Calculated properties

Within DFT (r2SCAN), the (001) surface plane of Ag₂ZnGeTeS₃ (Cm) (remark: may be polar) is found to have a surface energy σ of 0.84 J m-2.
Within DFT (r2SCAN), the (210) surface plane of MgGa₂SnN₄ (magnesium gallium tin nitride) (Pmn2₁) is found to have a surface energy σ of 1.72 J m-2.